First-principles data

* monoclinic NbW₂GeSi₅ (space group No. 8): PBEsol mean atomic volume 14.0 A^3/atom
* LiCrOS (space group P3m1): PBEsol (remark: not the ground state) mean atomic volume 11.9 A^3/atom